Calculated properties

crystal; space group; theory; remark; enthalpy of mixing ΔH_mix from the C2/m end members ScO2 and ScS2 [meV atom⁻¹]
Sc4S3O5; Cm; SevenNet-0 (machine-learned potential); doubtful: the cell and its end members may not have kept one structure; -95.50
ScSO; Cm, monoclinic; RPA@r2SCAN; doubtful: the cell and its end members may not have kept one structure; 113.3